DFT results

Task: estimate the PBEsol+DMFT at 600 K, paramagnetic result for Na₅Fe₃O₈ (C2/m) (double counting: following, kelvin: 600).
Answer: DMFT band gap in the paramagnetic phase 0.9 eV, maximum persistent local moment μ_loc (one Cartesian component, paramagnetic DMFT) 4.7 μ_B and maximum instantaneous local moment along a single axis (DMFT) 4.69 μ_B

Task: estimate the r2SCAN+rVV10 result for PbCuF₄ (P4/mbm).
Answer: density ρ 6.67 g/cm3, energy relative to competing phases 12 meV per atom and E_coh per atom 4.01 eV per atom

Task: estimate the r²SCAN result for BePdF6 (R-3).
Answer: mean atomic volume 10.0 Å³/atom

Q: What does r²SCAN give for C15 HfNi2 (Fd-3m)?
A: The magnetization M is 0.00 μB/atom.

Q: What does r2SCAN+rVV10 give for CsAuBiAs (C222₁)?
A: The density ρ is 7.62 g/cm3, the energy relative to competing phases is 117 meV per atom and the E_coh per atom is 2.86 eV per atom.

Q: What does GGA-PBE give for Mo4PtB4 (P2221)?
A: The mean atomic volume is 11.0 Å³/atom.

Q: What does r2SCAN+D3 give for MgSiO₂(OH)₂ (Pm)?
A: The theoretical direct band gap is 6.03 eV.

Q: What does r2SCAN0 give for Li2SiF6 (P312)?
A: The theoretical direct band gap is 12.66 eV, the density ρ is 3.03 g/cm3 and the energy relative to competing phases is 23 meV per atom.
Experiment gives Li2SiF6 (hexagonal, P321) a density of 2.8 g/cm³.

Task: estimate the r2SCAN+rVV10 result for Cs₂ReSe₄ (Pnma).
Answer: shear modulus of elasticity 8 GPa and Young's modulus E 22 GPa

Task: estimate the r2SCAN+U result for K₃Fe₂(PO₄)₃ (C2/c).
Answer: mean atomic volume 14.2 Å³/atom

Task: estimate the r²SCAN result for Tl₅OsO₆ (C2/m).
Answer: formation enthalpy -0.90 eV per atom

Q: What does HSE give for HfAuGa (F4̄3m)?
A: The magnetization M is 0.00 μB/atom.

Task: estimate the r2SCAN+rVV10 result for CsOsTeO₆ (P4₁22).
Answer: magnetization M 0.33 μB/atom

Task: estimate the r²SCAN result for NbAs (I4₁md).
Answer: magnetization M 0.00 μB/atom

Q: What does GGA-PBE give for NaAlH₄ (P4̄3m)?
A: The magnetization M is 0.00 μB/atom.

Task: estimate the GGA-PBE result for BiVO₄ (Cc).
Answer: theoretical direct band gap 2.98 eV